Crystal  Space group  Case  Theory  Remark  Result
rhombohedral AlIn$_3$O$_6$  R3, rhombohedral  Zn replacing Al, substituted fraction x = 1/4  GGA-PBE  doubtful  total spin magnetic moment of the cell 1 μ_B
orthorhombic GeO$_8$Sn$_3$  Immm, orthorhombic  Ga replacing Sn (site 2 of 2), substituted fraction x = 1/6  GGA-PBEsol  doubtful  total spin magnetic moment of the cell 0.167 μ_B; largest atomic spin magnetic moment 0.020 μ_B
tetragonal PbTiO3  P4mm  Sb substituting for Ti, under +2% of biaxial strain in the (001) plane, 1 in 8  PBE+U  doubtful  total spin magnetic moment of the cell 0.003 μ_B; largest atomic spin magnetic moment 0.002 μ_B
trigonal Al$_3$As$_4$Ga$_3$P$_2$  P3m1, trigonal  neutral P vacancy defect (next to 1 Al and 3 Ga), 36-atom simulation cell  GGA-PBEsol  doubtful: the moment doesn't fit the electron count, so bands are partly filled on this k-mesh  total spin magnetic moment of the cell 0.502 μ_B; largest atomic spin magnetic moment 0.051 μ_B